{"compound": "pre-reactive complex for gas-phase ligand exchange between NbI₅ and AlH₃ to form NbHI₄ and AlH₂I", "system": "multiplicity: singlet", "method": "ωB97X-D3(BJ)", "Nb-I distance (bond that the reaction breaks) [Å]": 2.75, "Nb-I Mayer bond order (bond that the reaction breaks)": 0.94, "Al-H distance (bond that the reaction breaks) [Å]": 1.60, "Al-H Mayer bond order (bond that the reaction breaks)": 0.94, "Nb-H distance (bond that the reaction forms) [Å]": 3.90, "Nb-H Mayer bond order (bond that the reaction forms)": 0.00}
{"compound": "the product complex of the gas-phase ligand exchange NbI5 + Al(CH3)3 → Nb(CH3)I4 + Al(CH3)2I", "system": "singlet", "method": "ωB97X-D3(BJ)", "Nb-I distance (bond that the reaction breaks) [Å]": 2.90, "Nb-I Mayer bond order (bond that the reaction breaks)": 0.73, "Al-C distance (bond that the reaction breaks) [Å]": 3.90, "Al-C Mayer bond order (bond that the reaction breaks)": 0.00, "Nb-C distance (bond that the reaction forms) [Å]": 2.16, "Nb-C Mayer bond order (bond that the reaction forms)": 1.13}
{"compound": "abstraction NbI₅(g) + SiH₃(g) → NbI₄(g) + SiH₃I(g)", "method": "ωB97X-D3(BJ)", "Nb-I distance (reacting bond in the first reactant) [Å]": 2.60, "Nb-I Mayer bond order (reacting bond in the first reactant)": 1.27, "Hirshfeld charge on the Nb in the first reactant [e]": 0.46}
{"compound": "ligand-exchange pathway from NbCl₅ + SiH₂I₂ to NbCl₄I + SiH₂ClI in the gas phase", "method": "ωB97X-D3(BJ)", "Nb-I distance (new bond in the first product) [Å]": 2.60, "Nb-I Mayer bond order (new bond in the first product)": 1.27, "Hirshfeld charge on the Nb in the first product [e]": 0.68, "Si-Cl distance (new bond in the second product) [Å]": 2.04, "Si-Cl Mayer bond order (new bond in the second product)": 1.18, "Hirshfeld charge on the Si in the second product [e]": 0.30}
{"compound": "abstraction NbI₅(g) + CH₃(g) → NbI₄(g) + CH₃I(g)", "method": "ωB97X-D3(BJ)", "Nb-I distance (reacting bond in the first reactant) [Å]": 2.60, "Nb-I Mayer bond order (reacting bond in the first reactant)": 1.27, "Hirshfeld charge on the Nb in the first reactant [e]": 0.46}